Computed values

Calculations on H4 Pb1 Pd8 (I4/mmm) with the RPA on the volume (on r2SCAN's orbitals) yield a volume in the random-phase approximation of 11.47 A^3/atom.